DFT results

* Hf2SSe3 (Pmn21), sheet, 1 layer: mTASK ionization energy 6.0 eV
* CaTeO4 (P2/c), Mg atom occupying a Ca lattice site (Mg_Ca), 1 in 8: HSE06 computed width of the largest electronic gap close to EF 3.905 eV, computed ε(lowest unoccupied) − ε(highest occupied) 3.905 eV
* NaScPb2O6 (R3), neutral interstitial Sc (Sc_i), 30-atom cell: PBEsol computed width of the largest electronic gap close to EF 0.690 eV, computed ε(lowest unoccupied) − ε(highest occupied) 0.000 eV
* TaIr2Cu (P4/mmm), Hf atom occupying a Ta lattice site (Hf_Ta), 1 in 8: HSE12s density of states within about 0.4 eV of the Fermi energy 0.133 states/eV per atom
* Sr4Ag (Fdd2), (010) surface, 3.8 Å film: r2SCAN E_vac − EF 2.6 eV
* TeI4 (P-1): DD-RSH-CAM computed width of the largest electronic gap close to EF 1.895 eV, computed ε(lowest unoccupied) − ε(highest occupied) 1.895 eV
* ScZr5N6 (C2/m), C atom occupying a N lattice site (C_N) (site 1 of 2), 1 in 18: r2SCAN energy of substitution 1.5 eV
* (11-20)-oriented BaLa2Co surface (R-3m), 4.0 Å film: vdW-DF2 E_vac − EF 2.7 eV
* PdPtCuAl (Fmmm): PET-OMAD-S (machine-learned potential) transverse acoustic velocity vT in polycrystalline form 2.399 km s⁻¹, elastic Debye temperature θD 336.5 K
* (11-20)-oriented LaFe surface (R-3m), 3.9 Å film: r2SCAN (remark: doubtful) E_vac − EF 3.0 eV
* Y4PtAl3 (Pmm2), Ga atom occupying a Pt lattice site (Ga_Pt), 1 in 4: optB88-vdW density of states within about 0.4 eV of the Fermi energy 0.890 states/eV per atom
* CdI2-type SiS2 (P-3m1), Ir substituting for Si, 1 in 9: r2SCAN total magnetic moment per cell 0.972 μ_B, largest on-site spin moment 0.344 μ_B
* Mn3AlTe6 (P1), P atom occupying a Te lattice site (P_Te) (next to 5 Mn), 1 in 18: PBEsol+DMFT largest screened d-shell local moment in the paramagnetic phase 3.522 μ_B, largest instantaneous d-shell moment m_inst 3.681 μ_B
* Sr4Zn3Ga (Pmm2), neutral Ga-site vacancy (V_Ga), 32-atom cell: r2SCAN density of states within about 0.4 eV of the Fermi energy 0.785 states/eV per atom
* (001)-oriented BaIn3Bi2 surface (C2/m), 7.9 Å film: PBEsol surface formation energy 0.4 J/m²
* Hf2TiC3 (P-3m1), Si atom occupying a C lattice site (Si_C) (site 3 of 4), 1 in 24: PBEsol density of states within about 0.4 eV of the Fermi energy 0.178 states/eV per atom